formula; space group; theory; ΔH_f [eV atom⁻¹]
Pd5In3; Pbam; r²SCAN; -0.6
HfPtZn; P-62m; r²SCAN; -0.9